{"formula": "CdHfGeO5", "sg": "C2/c", "xc": "r2SCAN shifted to the HSE06 gap", "long-wavelength refractive index": 1.90, "electronic part of the relative permittivity (ε_el)": 3.62, "index of refraction at 589 nm": 1.94, "birefringence Δn at long wavelengths": 0.041, "birefringence at a wavelength of 589 nm": 0.043, "Abbe number": 38}
{"formula": "FePd3Pt4", "sg": "C2/m", "xc": "DFT (r2SCAN)", "magnetic moment on the iron atom [Bohr magnetons]": 3.49}
{"formula": "Ca2AlMoO5", "sg": "Cc", "xc": "r2SCAN+U", "hydrostatic pressure coefficient of the energy gap [meV/GPa]": 4.4, "computed V(dE_g/dV) [eV]": -0.57, "computed change in the smallest direct energy gap per unit volumetric strain [eV]": -1.04, "logarithmic derivative of the magnetic moment with respect to volume": 0.25, "bulk modulus B [GPa]": 130}
{"formula": "Li3Ag3CuF8", "sg": "C2/m", "xc": "hybrid DFT (HSE06)", "computed smallest direct band-gap energy E_g,dir [eV]": 3.59}
{"formula": "LiTl2V3F12", "sg": "R-3m", "xc": "r2SCAN+U", "d_NN(V–F) [Å]": 1.88, "d_NN(Li–F) [Å]": 2.03, "d_NN(Tl–F) [Å]": 2.85}
{"formula": "Co4Pt", "sg": "I4/m", "xc": "DFT (r2SCAN)", "unscreened Drude plasma energy [eV]": 6.28, "plasmonic quality factor −ε_1/ε_2 at 633 nm": 0.46, "α_s (opaque sample) [%]": 29, "VLT (10 nm film) [%]": 20, "bandwidth of hyperbolic dispersion [eV]": 0.00, "mean imaginary part of the interband dielectric function from 800 to 2500 nm": 47}
{"formula": "La4SeS3", "sg": "Cmmm", "xc": "r2SCAN+rVV10", "volume [Å³/atom]": 26}
{"formula": "Ag2Ga5", "sg": "C2/m", "xc": "DFT (r2SCAN)", "interband contribution to ε_2 at 0.5 eV": 115, "interband contribution to ε_2 at 0.75 eV": 75, "interband contribution to ε_2 at 1 eV": 57, "interband contribution to ε_2 at 1.25 eV": 51, "interband contribution to ε_2 at 1.5 eV": 42, "interband contribution to ε_2 at 2 eV": 26}
{"formula": "TiTaMoRu", "sg": "P4mm", "xc": "DFT (r2SCAN)", "real part of the dielectric function at 633 nm": 2.1, "imaginary part of the dielectric function at 633 nm": 35}
{"formula": "Y2Ni2In", "sg": "Cmmm", "xc": "DFT (r2SCAN)", "distance between nearest nickel atoms [Å]": 2.39, "d_NN(Y–Ni) [Å]": 2.82, "d_NN(Ni–In) [Å]": 2.85}
{"formula": "PtAlCrO6", "sg": "P4_2nm", "xc": "hybrid DFT (HSE06)", "computed band gap in one spin channel [eV]": 3.15}
{"formula": "Sn(AsO4)F", "sg": "Pnma", "xc": "DFT (r2SCAN)", "44 component of the elastic stiffness tensor in Voigt notation [GPa]": 12.5, "55 component of the elastic stiffness tensor in Voigt notation [GPa]": 39.1, "66 component of the elastic stiffness tensor in Voigt notation [GPa]": 27.5}
{"formula": "La2Ir3AgGe4", "sg": "P-4m2", "xc": "DFT (r2SCAN)", "11 component of the elastic stiffness tensor in Voigt notation [GPa]": 204, "12 component of the elastic stiffness tensor in Voigt notation [GPa]": 92.9, "13 component of the elastic stiffness tensor in Voigt notation [GPa]": 117, "33 component of the elastic stiffness tensor in Voigt notation [GPa]": 209, "44 component of the elastic stiffness tensor in Voigt notation [GPa]": 55.3, "66 component of the elastic stiffness tensor in Voigt notation [GPa]": 13.2}
{"formula": "LiTlVI6", "sg": "C2", "xc": "r2SCAN+U+rVV10", "unsigned on-site spin magnetic moment (V, w/ SOC) [Bohr magnetons]": 2.04}
{"formula": "Ga2TeSeS", "sg": "Cc", "xc": "r2SCAN+rVV10 shifted to the HSE06 gap", "refractive index at 589 nm in a direction 9° from the a axis": 2.82, "real part of the refractive index for E ∥ b at 589 nm": 2.88, "n(589 nm) nearly ⊥ ab": 2.92}
{"formula": "V4Mn5Si", "sg": "P4/mmm", "xc": "DFT (r2SCAN)", "unscreened Drude plasma energy [eV]": 3.92, "lowest bare plasma energy over all polarisations [eV]": 2.24, "lowest plasmon energy ħω_pl [eV]": 16.42, "α_s (opaque sample) [%]": 46, "VLT (10 nm film) [%]": 24, "bandwidth of hyperbolic dispersion [eV]": 0.00}